Simulation summary

compound  system  method  remark  shift of the vacuum level by the adsorbate (relative to the adsorbate-free surface) [eV]
(2×1)-reconstructed Si(100) surface with each dimer atom capped by one H  adsorbed product of the step Si-H* + Si(OEt)4 → Si-Si(OEt)3* + EtOH, adsorption density 0.85 nm⁻²  r²SCAN on r²SCAN+rVV10 geometries  the product may have lower forms  -0.40
silanol-terminated SiO₂ (α-cristobalite, (101) face) with 4.9 single ≡Si–OH sites per nm²  intact adsorbed TiBr4, adsorption density 0.61 nm⁻²  r²SCAN on r²SCAN+rVV10 geometries  -  0.29
hydroxylated α-Al2O3(0001), with 15.3 bridging OH per nm²  adsorbed product of the step O-HfCl3* + H2O → O-HfCl2(OH)* + HCl (earlier: HfCl4 binds at O-H and loses Cl as HCl), coverage 0.73 per nm²  r²SCAN on r²SCAN+rVV10 geometries  the product may have lower forms  1.09
a-HfO₂ with OH coverage of 6.7 nm⁻²  intact adsorbed hexafluoroacetylacetone (enol), adsorption density 0.84 nm⁻²  r²SCAN on r²SCAN+rVV10 geometries  one small patch, and a learned potential made the glass; at best metastable, as a reacted form is lower; a bond of the surface opens  0.19
bare β-Si₃N₄ (0001) surface  intact adsorbed SiCl4, adsorption density 0.67 nm⁻²  r²SCAN on r²SCAN+rVV10 geometries  the surface is metastable, as it has a lower form; at best metastable, as a reacted form is lower  -0.50
a-InGaZnO₄ with OH coverage of 6.9 nm⁻²  intact adsorbed InCp, adsorption density 0.86 nm⁻²  r²SCAN on r²SCAN+rVV10 geometries  one small patch, and a learned potential made the glass; the surface is metastable, as it has a lower form; partly dissociated, with a bond stretched by over 18%  -0.18